Simulation summary

r²SCAN run on a-InGaZnO4 model prepared by cooling at 270 K/ps, Ga atom (bonded to 4 O at 1.83 to 1.89 Å), melt-quench model no. 1, without defects (remark: such values missed their lab check; a learned potential made the glass; the sign means little, as η is near 1) finished: C_Q (e²qQ/h) of ⁷¹Ga = 12.8 MHz, ηQ = 0.90
HSE06 on r²SCAN geometries run on amorphous mixed oxide of indium, gallium and zinc in the atomic proportions 1:4:1, Ga atom (with a share of the trapped electrons; neighbours O at 1.90, 1.91 and 1.98 Å; nearest metal Ga at 2.67 Å; 1.31 Å from the defect) at an O vacancy (charge 0; the missing O was bonded to 1 In and 2 Ga; nearest metals Ga at 1.3 Å, Ga at 1.7 Å, In at 2.5 Å, Ga at 3.1 Å and Ga at 3.4 Å) (remark: such values missed their lab check; a learned potential made the glass; the sign means little, as η is near 1) finished: C_Q (e²qQ/h) of ⁷¹Ga = 27.9 MHz, ηQ = 0.88
r²SCAN run on amorphous In-Ga-Zn oxide (In:Ga:Zn = 1:3:2), Ga atom (bonded to 4 O; 4.00 Å from the defect) at an O vacancy holding two H (charge 0; as two H on metals; the missing O was bonded to 2 Ga and 1 Zn; nearest metals Ga at 1.9 Å, Ga at 2.0 Å, Zn at 2.2 Å, Ga at 3.1 Å and Ga at 3.2 Å) (remark: such values missed their lab check; a learned potential made the glass) finished: C_Q (e²qQ/h) of ⁷¹Ga = -13.3 MHz, ηQ = 0.82
r²SCAN run on non-crystalline In-Ga oxide of metal composition In:Ga = 1:5, Ga atom (bonded to 4 O at 1.82 to 1.88 Å) (the highest in coupling of 3 such), melt-quench model no. 1, without defects (remark: such values missed their lab check; a learned potential made the glass) finished: C_Q (e²qQ/h) of ⁷¹Ga = -9.1 MHz, ηQ = 0.68
HSE06 on r²SCAN geometries run on amorphous Ga2O3 (a-Ga2O3), Ga atom (bonded to 4 O; 3.96 Å from the defect) at an O vacancy (charge 0; the missing O was bonded to 3 Ga; nearest metals Ga at 1.3 Å, Ga at 1.7 Å, Ga at 2.4 Å, Ga at 3.3 Å and Ga at 3.7 Å) (remark: such values missed their lab check; a learned potential made the glass) finished: C_Q (e²qQ/h) of ⁷¹Ga = 23.5 MHz
LAK on r²SCAN geometries run on amorphous mixed oxide of indium, gallium and zinc in the atomic proportions 2:2:1, Ga atom (bonded to 4 O; to 5 O without the defect; 3.69 Å from the defect) at interstitial H (charge -1; as a hydroxyl; nearest metals Ga at 2.3 Å, In at 2.5 Å, In at 2.7 Å, In at 2.9 Å and Zn at 3.2 Å) (remark: such values missed their lab check; a learned potential made the glass; metals trap two of the electrons, and in HSE06 such forms are almost never as stable as charge +1) finished: C_Q (e²qQ/h) of ⁷¹Ga = -17.4 MHz
r²SCAN run on non-crystalline Ga-Zn oxide of metal composition Ga:Zn = 2:1, Ga atom (bonded to 4 O; 1.84 Å from the defect) at an O vacancy (charge +2; the missing O was bonded to 2 Ga and 2 Zn; nearest metals Ga at 1.8 Å, Zn at 2.3 Å, Zn at 2.6 Å, Ga at 2.6 Å and Zn at 3.0 Å) (remark: such values missed their lab check; a learned potential made the glass; includes a lasting rearrangement of the glass) finished: C_Q (e²qQ/h) of ⁷¹Ga = -16.7 MHz, ηQ = 0.57
HSE06 on r²SCAN geometries run on non-crystalline Ga-Zn oxide of metal composition Ga:Zn = 5:1, Ga atom (bonded to 4 O; 2.46 Å from the defect) at interstitial H (charge +1; as a hydroxyl; nearest metals Ga at 2.5 Å, Ga at 2.5 Å, Zn at 2.6 Å, Zn at 2.9 Å and Ga at 3.1 Å) (remark: such values missed their lab check; a learned potential made the glass) finished: C_Q (e²qQ/h) of ⁷¹Ga = -26.4 MHz